DFT results

When rhombohedral InTaO3 in R-3, rhombohedral is calculated with r2SCAN meta-GGA, the bulk modulus K is 33 GPa.
We ran r2SCAN+U on orthorhombic CaCo2Sb2O8 in Cmc2_1, orthorhombic and found that its elastic shear modulus is 50 GPa and its Young's modulus (Y) is 131 GPa.
We ran r2SCAN meta-GGA on the (2-1-13) surface of rhombohedral LaB3O6 (lanthanum metaborate) in R3, rhombohedral and found that its surface energy γ is 1.20 J m⁻².
We ran r2SCAN, harmonic on hexagonal Sc2PdSi3 in P6_3/mmc, hexagonal and found that its frequency of the lowest-lying optic mode at the Brillouin-zone centre (r²SCAN, imaginary taken as negative) is 93 cm^-1, its ω_max(Γ) (r2SCAN, no LO-TO splitting) is 491 cm^-1, its lowest r2SCAN phonon frequency at zone-boundary points q = G/2 (negative if imaginary) is 72 cm^-1, its wavenumber of the largest imaginary mode at the r²SCAN level (written as negative, 0 if absent) is 0 cm^-1, its highest lattice vibrational frequency from the r2SCAN meta-GGA is 496 cm^-1 and its mean vibrational frequency from the r²SCAN functional is 238 cm^-1.
We ran HSE06 hybrid DFT on rhombohedral BaCdPbP2 in R-3m, rhombohedral and found that its calculated energy band gap is 0.48 eV.
We ran r2SCAN meta-GGA on tetragonal ScTiRuRh in P4mm, tetragonal and found that its density ρ is 7.96 g/cc, its cohesive energy is 5.98 eV per atom and its electronic DOS g(E_F) is 0.25 per eV per atom.
We ran r2SCAN meta-GGA on rhombohedral Pt3S2 in R-3m, rhombohedral (wavelength: 633, thickness: 10) and found that its colour coordinate b* is 7, its CIE 1976 a,b chroma is 8, its planar-surface α_s is 45 %, its T_vis (daylight, 10 nm thick film) is 43 %, its width of the hyperbolic energy window is 0.34 eV and its ΔR between polarizations at 633 nm is 39 points.
When cubic Mg3SnN in Pm-3m, cubic is calculated with r2SCAN meta-GGA, the mean atomic volume is 16.6 Å³/atom.
We ran HSE06 with spin-orbit coupling on monoclinic MgCdZn2P4 in P2_1, monoclinic and found that its HSE06 direct–fundamental gap difference including SOC is 0.24 eV and its SOC-induced band gap narrowing (HSE06) is 0.02 eV.
We ran r2SCAN meta-GGA on Cu4SnP10 in R3m (temperature: 300) and found that its largest principal value of the r2SCAN BTE lattice thermal conductivity tensor at 300 K is 2.59 W m⁻¹ K⁻¹, its r2SCAN-BTE orientationally averaged lattice thermal conductivity at 300 K in the isotopically pure limit is 2.34 W m⁻¹ K⁻¹, its proportion of heat-carrying phonon scattering due to four-phonon interactions in an r2SCAN BTE calculation at 300 K is 16.7 %, its Λ at κ_cum/κ_L = 0.5 (r2SCAN phonon BTE, 300 K) is 8.6 nm, its κ_lat along the a axis at 300 K from the phonon Boltzmann equation in r2SCAN is 2.17 W m⁻¹ K⁻¹ and its b-axis lattice thermal conductivity at 300 K from the Boltzmann transport equation with r2SCAN is 2.17 W m⁻¹ K⁻¹.
We ran r2SCAN meta-GGA on PbLa3Pd3AuO10 in Pm and found that its density ρ is 8.29 g/cc, its formation energy with respect to competing phases is 32 meV per atom and its cohesive energy is 5.22 eV per atom.
We ran r2SCAN meta-GGA on hexagonal Ti2Ta3Ge3 in P6_3/mcm, hexagonal and found that its second-largest principal plasma energy ħω_p as a fraction of the largest is 0.47, its planar-surface α_s is 47 %, its T_vis (daylight, 10 nm thick film) is 19 %, its LSPR quality factor −ε′/ε″ (λ = 532 nm) is 0.00, its reflectance R at λ = 532 nm is 55 % and its ΔR between polarizations at 532 nm is 8 points.
We ran r2SCAN meta-GGA on tetragonal Sm5Ir3 in P4/ncc, tetragonal and found that its elastic shear modulus is 25 GPa and its Young's modulus (Y) is 69 GPa.
When hexagonal HfTe in P-6m2, hexagonal is calculated with r2SCAN+rVV10, the density ρ is 10.98 g/cc, the formation energy with respect to competing phases is 8 meV per atom, the cohesive energy is 5.40 eV per atom and the electronic DOS g(E_F) is 0.09 per eV per atom.
We ran HSE06 hybrid DFT on SrCuPt2O6 in Cmmm (temperature: 300) (remark: without scattering by spins) and found that its HSE06 BTE lattice thermal conductivity κ_L in the best-conducting direction at 300 K is 62.34 W m⁻¹ K⁻¹, its mean lattice contribution to the thermal conductivity at 300 K with all elements monoisotopic (Boltzmann equation, HSE06) is 43.44 W m⁻¹ K⁻¹, its κ_L along a at 300 K (HSE06, BTE) is 36.18 W m⁻¹ K⁻¹, its BTE-calculated LTC along the b axis at 300 K using HSE06 is 29.22 W m⁻¹ K⁻¹ and its c-axis lattice thermal conductivity at 300 K from the Boltzmann transport equation with HSE06 is 62.34 W m⁻¹ K⁻¹.
We ran r2SCAN meta-GGA on the (10-12) surface of hexagonal ScBeB in P6_3/mmc, hexagonal and found that its surface energy γ is 1.92 J m⁻².
We ran r2SCAN meta-GGA on LiAl4O5(OH)3 in Cm and found that its ΔH_f is -2.59 eV per atom.
We ran HSE06 hybrid DFT on Hf2ZrN4 in Cmcm and found that its ΔH_f is -1.71 eV per atom.
We ran HSE06 hybrid DFT on rhombohedral Na2InHf2N4F in R-3m, rhombohedral and found that its magnetization M is 0.00 μB/atom.
Experiment gives Sb2O3 (Fd-3m) a density of 5.58 g/cm³ (senarmontite). Experiment gives Sb2O3 (phase not stated) a cohesive energy of 4.0547 eV per atom (0 K). We ran r2SCAN+rVV10 on cubic Sb2O3 (antimony trioxide) in Fd-3m, cubic and found that its density ρ is 5.67 g/cc, its formation energy with respect to competing phases is -32 meV per atom and its cohesive energy is 4.27 eV per atom.
When LaTh2H6 in I4/mmm (spin-orbit: if heavy) is calculated with Ziman's formula (on r2SCAN's electron-phonon coupling, with PBEsol's spin-orbit correction), the (1/ρ)(dρ/dT) of the phonon-limited resistivity at 300 K in r2SCAN with any SOC correction is 0.411 % per K.
We ran r2SCAN meta-GGA on cubic Sc3HgO in Pm-3m, cubic and found that its bulk modulus K is 116 GPa.
We ran DFT (PBEsol) on rhombohedral Ti2Fe2Ir2ZnSi in R-3m, rhombohedral and found that its elastic shear modulus is 124 GPa and its Young's modulus (Y) is 317 GPa.
We ran r2SCAN meta-GGA on trigonal Hf3C2N in P-3m1, trigonal and found that its bulk modulus K is 256 GPa.
When hexagonal SnTaS2 in P6_3/mmc, hexagonal (gap: HSE06) is calculated with Meep, on PBEsol, the best focus (BF) difference between two pitches on the photomask is 7.1 nm and the dense-line contrast of the mask is 93.7 %.
We ran r2SCAN+rVV10 on the (112) surface of orthorhombic CsAu4 in Fmmm, orthorhombic and found that its surface energy γ is 0.60 J m⁻².
We ran r2SCAN meta-GGA on tetragonal Cs2Cu5NiSe6 in P-4m2, tetragonal and found that its magnetization M is 0.00 μB/atom.
When orthorhombic LiGa6Si in Cmce, orthorhombic (temperature: 900, bands: hse06, carriers: holes, doping: 19) is calculated with perturbation theory (r2SCAN), the high-frequency dielectric constant ε_∞ used in the AMSET calculation is 18.6.
When the (011) surface of CsBiUO6 in Imma is calculated with r2SCAN meta-GGA (remark: may be polar), the surface energy γ is 0.76 J m⁻².
We ran DFT (PBEsol) on the (011) surface of orthorhombic CuTe2 (copper ditelluride) in Imm2, orthorhombic and found that its surface energy γ is 0.17 J m⁻².
When trigonal LiGa3SnP4 in P3m1, trigonal is calculated with r2SCAN+rVV10 (remark: with spin-orbit coupling), the formation energy with respect to competing phases is 41 meV per atom.
We ran Boltzmann transport with scattering in proportion to the density of states (r2SCAN's bands fitted to HSE06's, with spin-orbit coupling) on delafossite copper gallium oxide (temperature: 600, bands: hse06, doping: 21) and found that its Seebeck coefficient α with DOS-proportional scattering at a p-type doping level of 10²¹ cm⁻³ and 600 K is 251 uV/K.